Computed values

near-interface V_O, monoclinic HfO<sub>2</sub>(001) on amorphous SiO<sub>2</sub>, 1.7 Å into monoclinic HfO<sub>2</sub> from interface 2, site bonded to 3 Hf
functional: HSE06
remark: one site in one model; shallow levels aren't counted
lowest-energy charge state with the Fermi level at the valence-band maximum of monoclinic HfO<sub>2</sub>: 2 e
stable q for E<sub>F</sub> = CBM of monoclinic HfO<sub>2</sub>: -2 e